Computed values

* TlInCl₆ (No. 5): HSE computed Eg^dir 3.70 eV
* Y10Mg11In12O44 (P-1): r²SCAN ρ 5.19 g/cc, cohesive energy 5.55 eV/atom
* ZrBi (No. 63), (010) surface plane: r²SCAN WF 4.33 eV
* crystal of WSe₂ with arsenic doping of 10^17.1 per cm³, thermally annealed at 425 °C following 600 °C growth at anion share 1 under hydrogen at 10^−3.5 bar: VASP (PBEsol) base-10 logarithm of the hole concentration per cm³ 17.02, dopant chemical potential relative to saturation 0.582 eV
* Si: the Si(001) surface with 3 P and 3 H added, and 2 Si removed, structure c43625: our DFT code (PBEsol) total energy change from the initial state 0.09 eV
* 1.5 µm of Al3InP4, doped to 2e15 cm⁻³: VASP (mBJ) breakdown voltage (BV) 104 V, electron drift velocity vn at electrical breakdown 0.629 10⁷ cm/s
* CdTe: CdTe with 1 As and 3 Se added, and 3 Te removed, in charge state +1, structure 7a7bc5: our DFT code (PBEsol) total energy change from the initial state 0.27 eV
* BaSb2 (Cmcm), (001) surface: GGA-PBE (remark: perhaps lowered by a distortion) surface formation energy 0.31 J/m²